DFT results

We ran DD-RSH-CAM on Cu on Zr's site in ZrO2 (Pca21) (remark: this charge state isn't settled) and found that its shortest Cu–O bond length, q = +4 is 1.78 Å, its Δr(Cu) from the lattice site, q = +4 is 1.10 Å, its shortest Cu–O bond length, q = +3 is 1.85 Å and its Δr(Cu) from the lattice site, q = +3 is 0.96 Å.